Calculated properties

Compound & Space group & Method & Remark & Result \\
\hline
tetragonal W$_{2}$B(101)/orthorhombic Si$_{2}$N$_{2}$O(100) & - & r2SCAN+rVV10 & this method failed a lab check: work of separation & work of separation 2.77 J/m2 \\
Co$_{9}$MnV$_{2}$ & P4/mmm & r2SCAN + SOC & - & orbital magnetic moment of vanadium with spins along c -0.020 μ_B; orbital magnetic moment of manganese with spins along c 0.015 μ_B; m$_{orb}$(Mn) for M ∥ a 0.017 μ_B \\
B$_{6}$Ni$_{20}$Sn$_{3}$ & Fm-3m & r2SCAN meta-GGA & - & energy of the lowest-lying plasmon 19.21 eV \\
IrNb$_{2}$Pd & P4/mmm & r2SCAN meta-GGA & - & absolute value of the nuclear quadrupole coupling constant of iridium 91.2 MHz; position of the highest-frequency peak in the iridium NQR spectrum 45.6 MHz \\